{"formula": "trigonal SrHg2P2", "sg": "P-3m1", "xc": "HSE06", "density of states within about 0.2 eV of the Fermi level [states/eV per atom]": 0.018}
{"formula": "MoSnO2", "sg": "P3m1", "xc": "LDA", "density of states within about 0.2 eV of the Fermi level [states/eV per atom]": 0.418, "mean Fermi velocity [10⁵ m/s]": 5.937}
{"formula": "rhombohedral Al3S2", "sg": "R-3m", "case": "on the lattice of Al3Se2", "xc": "PBEsol", "density of states within about 0.2 eV of the Fermi level [states/eV per atom]": 0.211, "elastic constant C11 [GPa]": 67.35, "elastic constant C12 [GPa]": 15.60, "elastic constant C13 [GPa]": 25.30, "elastic constant C33 [GPa]": -26.45, "elastic constant C44 [GPa]": 29.33}
{"formula": "rocksalt InTe", "xc": "r2SCAN", "density of states within about 0.2 eV of the Fermi level [states/eV per atom]": 0.480, "mean Fermi velocity [10⁵ m/s]": 9.473}
{"formula": "tetragonal LaAgIn2Al", "sg": "I-4m2", "xc": "r2SCAN", "density of states within about 0.2 eV of the Fermi level [states/eV per atom]": 0.259}
{"formula": "rhombohedral Ta3Ti3Ir2", "sg": "R32", "xc": "LDA", "density of states within about 0.2 eV of the Fermi level [states/eV per atom]": 0.724}
{"formula": "B2 RuAl", "sg": "Pm-3m", "xc": "LDA", "density of states within about 0.2 eV of the Fermi level [states/eV per atom]": 0.753, "mean Fermi velocity [10⁵ m/s]": 5.828}
{"formula": "La2PdNiBi2", "sg": "P-6m2", "case": "on the lattice of La2PdNiSb2", "xc": "r2SCAN", "density of states within about 0.2 eV of the Fermi level [states/eV per atom]": 0.429}